Computed values

formula; symmetry; case; theory; remark; result
NiCu2Al4; I4/mmm; neutral Ni-on-Al antisite, 28-atom cell, from the pure elements; HSE; doubtful: it includes the strain energy of another functional's geometry; defect formation energy 0.30 eV
HfCoSi2; Cmcm; -; r²SCAN+rVV10; -; density of states N(E) averaged over approximately E_F ± 0.2 eV 0.376 states/eV per atom
Sc2Ni3Zn; P63/mmc; (10-10)-oriented surface, slab thickness = 12.9 Å; optB88-vdW; doubtful: it includes the strain energy of another functional's geometry; surface energy σ 2.12 J/m2
Ta2CrFe3; R-3m; -; mBEEF; doubtful; calculated E_gap 0.00 eV